Computed values

* Sc4SnSe3 (space group I4/mmm): r²SCAN+rVV10 ρ_calc 5.17 g cm⁻³, ΔE vs. competing phases 50 meV atom⁻¹, cohesive energy per atom 5.11 eV per atom, density of states at the Fermi energy 0.43 per eV per atom